Simulation summary

SevenNet-l3i5 (machine-learned potential) predicts that a Ta-for-Hf substitution (TaHf) in a sheet of Hf1 Se6 Sn2 (1/4 substitution) (remark: doubtful) has an energy of substitution of 1.2 eV. DFT-HSE06 gives a Hf-for-Ti substitution (HfTi) in corundum-type Ti₂O₃ [R3̄c, #167] (1/16 substitution) (remark: doubtful: it includes the strain energy of another functional's geometry) an energy of substitution of 0.2 eV. DFT-HSE06 gives an Al-for-In substitution (AlIn) in As1 Ga2 In2 P3 [Amm2, #38] (1/8 substitution) (remark: doubtful: it includes the strain energy of another functional's geometry) an energy of substitution of -0.8 eV. DFT (LDA) predicts that a Cu-for-Zn substitution (CuZn) in Ag1 Ga1 Zn2 [P4/mmm, #123] (1/16 substitution) (remark: doubtful: it includes the strain energy of another functional's geometry) has an energy of substitution of -0.2 eV. DFT-r2SCAN predicts that a Be-for-Zn substitution (BeZn) in wurtzite ZnSe (1/24 substitution) has an energy of substitution of 0.0 eV. r2SCAN+SOC gives a Hf-for-Zr substitution (HfZr) (15-fold site) in Al1 S1 Zr3 [Cmcm, #63] (1/18 substitution) (remark: doubtful: it includes the strain energy of another functional's geometry) an energy of substitution of 0.3 eV. PET-OMat-S (machine-learned potential) predicts that a Co-for-Mn substitution (CoMn) (15-fold site) in Mn5 Si3 [P6₃/mcm, #193] (1/20 substitution) has an energy of substitution of 0.0 eV. DFT-PBEsol gives a Ti-for-Pd substitution (Ti_Pd) in A15 V₃Pd (1/8 substitution) an energy of substitution of 0.3 eV.